First-principles data

PBEsol on HSE06 geometries predicts that Tl on a lattice site (Tl<sub>Si</sub>) in silicon (Si) (charge 0, spin 1/2, about C3v symmetry, nucleus: Si with 4 Si at 2.35 to 2.36 Å, 6.14 Å from the atom with the most spin, mean of 3 alike) (remark: probably depends on the cell's size) has a net spin on the atom (in its Voronoi cell) of 0.019 electrons.